Calculations on Mg2PdPt9 (space group P4/mmm) with r2SCAN meta-GGA yield a mean Bader basin volume V_Bader of Mg of 4.9 Å^3, a mean Bader basin volume V_Bader of Pd of 13.6 Å^3 and a mean Bader basin volume V_Bader of Pt of 17.6 Å^3. Calculations on Ca2GeP2 (space group P21/c) with r2SCAN meta-GGA yield a mean Bader basin volume V_Bader of Ca of 14.1 Å^3, a mean Bader basin volume V_Bader of Ge of 20.0 Å^3 and a mean Bader basin volume V_Bader of P of 32.7 Å^3.